First-principles data

When ordered In$_{3.75}$Ga$_{0.25}$Bi (P4/mmm) is calculated with r²SCAN+rVV10, the reflectance at 450 nm is 83 %, the reflectance at 550 nm is 82 %, the reflectance at 633 nm is 80 % and the reflectance at 650 nm is 81 %.